Calculated properties

Crystal	Symmetry	Method	V/N [Å³ per atom]
GeMg2P4Si	I-4	PBEsol+D3(BJ)	20.8
Ni2InSb	Pmn21	PBEsol	16.0
Ni2SSe	P-6m2	PBEsol	13.8
Ge6PbSi4Sn	Cm	PBEsol	23.7